Simulation summary

[r²SCAN+rVV10 with HSE06 band edges] Nb(110) contact to GaTe monolayer (remark: this method failed a lab check: a barrier's change between two contacts, against spectra): electron barrier = 0.626 eV, hole barrier = 1.50 eV
[r²SCAN+rVV10 with HSE06 band edges] hexagonal YSi₂(10-10) on a cubic Mg₃P₂(110) substrate, coincidence cell 2 (remark: this method failed a lab check: a barrier's change between two metals on one substrate): electron barrier = 0.300 eV, hole barrier = 1.93 eV
[r²SCAN+rVV10 with HSE06 band edges] NiSi₂(111) contact to ZrS₃ monolayer (remark: this method failed a lab check: a barrier's change between two contacts, against spectra): electron barrier = 0.117 eV, hole barrier = 1.91 eV
[r²SCAN+rVV10 with HSE06 band edges] Fm-3m TiN(100) on Pnma BaBr2(100) (remark: this method failed a lab check: a barrier's change between two metals on one substrate): electron barrier = 0.634 eV, hole barrier = 4.56 eV
[r²SCAN+rVV10 with HSE06 band edges] P63/mmc Mg(10-11) on R-3m RbTmS2(10-14) (remark: this method failed a lab check: a barrier's change between two metals on one substrate; 4f levels left out): electron barrier = 0.461 eV, hole barrier = 2.72 eV
[r²SCAN+rVV10 with HSE06 band edges] interface between Tl(0001) and CaO(001): electron barrier = 2.74 eV
[r²SCAN+rVV10 with HSE06 band edges] Zn(0001) on Al2O3(0001) (corundum structure): electron barrier = 5.14 eV
[r²SCAN+rVV10 with HSE06 band edges] tetragonal CoPt(101) on a cubic BAs(110) substrate (remark: this method failed a lab check: a barrier's change between two metals on one substrate): electron barrier = 1.33 eV, hole barrier = 0.425 eV
[r²SCAN+rVV10 with HSE06 band edges] cubic Pd(100) on an orthorhombic Cu₂HgSiSe₄(010) substrate (remark: this method failed a lab check: a barrier's change between two metals on one substrate): electron barrier = 0.465 eV, hole barrier = 0.575 eV
[r²SCAN with HSE06 band edges] ZnTe(001) contacted by PtGa₂ (remark: this method failed a lab check: a barrier's change between two contacts on one III–V crystal; this method failed a lab check: a barrier's change between two nitrides or other such compounds on Si or Ge): electron barrier = 1.28 eV, hole barrier = 0.680 eV
[r²SCAN+rVV10 with HSE06 band edges] cubic Nb₃Sn(111) on a trigonal SrZn₂As₂(0001) substrate (remark: this method failed a lab check: a barrier's change between two metals on one substrate): electron barrier = 0.690 eV, hole barrier = 0.397 eV
[r²SCAN+rVV10 with HSE06 band edges] tetragonal Ti₄O₅(101) on a trigonal BaSb₂O₆(10-11) substrate (remark: this method failed a lab check: a barrier's change between two metals on one substrate): electron barrier = 0.591 eV, hole barrier = 4.27 eV
[r²SCAN with HSE06 band edges] GaAs(001) contacted by TaSi₂ (remark: this method failed a lab check: a barrier's change between two contacts on one III–V crystal; this method failed a lab check: a barrier's change between two nitrides or other such compounds on Si or Ge): electron barrier = 0.469 eV, hole barrier = 0.756 eV [experimental value: TaSi2 on GaAs: Schottky barrier for electrons 0.79 eV (amorphous sputtered silicide, annealed 450 C 2 min)]
[r²SCAN+rVV10 with HSE06 band edges] hexagonal Tc(10-10) on a trigonal BiPO₄(0001) substrate (remark: this method failed a lab check: a barrier's change between two metals on one substrate): electron barrier = 1.64 eV, hole barrier = 3.45 eV
[r²SCAN+rVV10 with HSE06 band edges] tetragonal TaP(001) on a cubic ZnS(100) substrate (remark: this method failed a lab check: a barrier's change between two metals on one substrate): electron barrier = 2.16 eV, hole barrier = 1.24 eV
[r²SCAN+rVV10 with HSE06 band edges] cubic ThRh₃(100) on a cubic CrN(100) substrate (remark: this method failed a lab check: a barrier's change between two metals on one substrate): electron barrier = 0.225 eV, hole barrier = 1.39 eV
[r²SCAN+rVV10 with HSE06 band edges] Fm-3m YP(100) on Fm-3m RbF(100) (remark: this method failed a lab check: a barrier's change between two metals on one substrate): electron barrier = 0.656 eV, hole barrier = 7.09 eV
[r²SCAN with HSE06 band edges] InAs(001) contacted by Tm (remark: this method failed a lab check: a barrier's change between two contacts on one III–V crystal; this method failed a lab check: a barrier's change between two nitrides or other such compounds on Si or Ge; 4f levels left out): electron barrier = -0.315 eV, hole barrier = 0.565 eV
[r²SCAN+rVV10 with HSE06 band edges] P6/mmm TiB2(0001) on Fm-3m Cs2GeF6(111), fit 3 (remark: this method failed a lab check: a barrier's change between two metals on one substrate): electron barrier = 5.00 eV, hole barrier = 3.79 eV
[r²SCAN+rVV10 with HSE06 band edges] cubic Au(111) on an orthorhombic GeAsSe(001) substrate (remark: this method failed a lab check: a barrier's change between two metals on one substrate): electron barrier = 0.659 eV, hole barrier = 1.62 eV
[r²SCAN+rVV10 with HSE06 band edges] interface between Pt(111) and Sr₂TiO₄(001): electron barrier = 1.66 eV
[r²SCAN+rVV10 with HSE06 band edges] cubic Pt(111) on a tetragonal La₂Pd₂O₅(110) substrate (remark: this method failed a lab check: a barrier's change between two metals on one substrate): electron barrier = 1.23 eV, hole barrier = 1.63 eV
[r²SCAN+rVV10 with HSE06 band edges] Im-3m Cr(110) on P63/mmc MoSe2(0001) (remark: this method failed a lab check: a barrier's change between two metals on one substrate): electron barrier = 0.580 eV, hole barrier = 0.822 eV
[r²SCAN+rVV10 with HSE06 band edges] Fm-3m Au(111) on R-3c TeO3(01-12), fit 4 (remark: this method failed a lab check: a barrier's change between two metals on one substrate): electron barrier = 0.889 eV, hole barrier = 2.26 eV
[r²SCAN+rVV10 with HSE06 band edges] P6/mmm NdGa2(10-12) on P4/nmm LaCuOSe(100) (remark: this method failed a lab check: a barrier's change between two metals on one substrate; 4f levels left out): electron barrier = 1.04 eV, hole barrier = 1.58 eV
[r²SCAN+rVV10 with HSE06 band edges] cubic Au(111) on a hexagonal Sc₂O₂S(0001) substrate (remark: this method failed a lab check: a barrier's change between two metals on one substrate): electron barrier = 1.70 eV, hole barrier = 1.55 eV
[r²SCAN with HSE06 band edges] Si(110) contacted by Er (remark: 4f levels left out): electron barrier = 0.433 eV, hole barrier = 0.686 eV [experimental value: Er on Si: Schottky barrier for electrons 0.39 eV (n-type Si, contact is silicide formed by reaction of the metal), Schottky barrier for holes 0.68 eV (p-type Si, polycrystalline metal; C-V value slightly higher, I-V)]
[r²SCAN with HSE06 band edges] Si(001) contacted by PtGe₂: electron barrier = 0.720 eV, hole barrier = 0.399 eV
[r²SCAN+rVV10 with HSE06 band edges] cubic Pt(111) on a monoclinic In₂Ge₂O₇(110) substrate, coincidence cell 2 (remark: this method failed a lab check: a barrier's change between two metals on one substrate): electron barrier = 0.518 eV, hole barrier = 3.36 eV
[r²SCAN+rVV10 with HSE06 band edges] monolayer WSe2 on TaN(100) (remark: this method failed a lab check: a barrier's change between two contacts, against spectra): electron barrier = 0.429 eV, hole barrier = 1.32 eV
[r²SCAN+rVV10 with HSE06 band edges] cubic Mo(110) on an orthorhombic LaGaO₃(001) substrate (remark: this method failed a lab check: a barrier's change between two metals on one substrate): electron barrier = 1.60 eV, hole barrier = 3.90 eV
[r²SCAN+rVV10 with HSE06 band edges] Fm-3m NbN(100) on Pm-3m SrTiO3(100) (remark: this method failed a lab check: a barrier's change between two metals on one substrate): electron barrier = 0.0721 eV, hole barrier = 3.26 eV